First-principles data

compound, space group, system, method, result
RbMnGa2O5, "Ama2, no. 40", -, r²SCAN+U, E_f -2.0 eV/atom
CaFeO3 (calcium ferrate(IV)), "R3, no. 146", "double counting: following, kelvin: 600", PBEsol+DMFT at 600 K, "DMFT magnetic-ion character of the band-edge states (lesser of the two edge values, 0 if there is no gap or a broad band defines it) 3 %"
BaAlH5, "Pna21, no. 33", -, HSE06, calculated energy band gap 3.6 eV
K3GdCu2S4, "R-3m, no. 166", -, r²SCAN, largest atomic magnetic moment 6.97 μ_B; μ_0M_s 0.00 T; ferromagnetic stabilization energy relative to the lowest competing magnetic order -2 meV per magnetic atom
PbThO3, "P4/nmm, no. 129", -, r²SCANh, net spin moment 0.0 μ_B/atom
VCo3, "Fm-3m, no. 225", -, r²SCAN, calculated energy band gap 0.0 eV
TlVO3 (thallium metavanadate), "Cm, no. 8", -, r²SCAN, net spin moment 0.0 μ_B/atom
Ca3Mn3SnGe2, "P4/nmm, no. 129", -, PBE, net spin moment 0.0 μ_B/atom
BaCd2P2, "P-3m1, no. 164", -, a fit to the RPA's screening (on r²SCAN's bands), screening wavenumber 1.24 Å⁻¹
Cs3NiO4, "I-42m, no. 121", -, r²SCAN, atomic volume 23 Å³ per atom
KNa2CrF6, "P4mm, no. 99", -, r²SCAN+U, net spin moment 0.0 μ_B/atom
RaLaCuSe3, "Cmcm, no. 63", -, r²SCAN, net spin moment 0.0 μ_B/atom
BaNdMn2O5, "P4/mmm, no. 123", -, r²SCAN, E_f -2.8 eV/atom
U7As2N10, "P-3m1, no. 164", -, r²SCAN, largest atomic magnetic moment 0.94 μ_B; μ_0M_s 0.25 T; Fermi-level spin polarization magnitude 100 %; ferromagnetic stabilization energy relative to the lowest competing magnetic order 7 meV per magnetic atom
Cs5CuSb2, "R-3m, no. 166", -, r²SCAN, E_f -0.5 eV/atom
Li2Ca4Si2O, "I4/mmm, no. 139", -, r²SCAN, bulk modulus K 55 GPa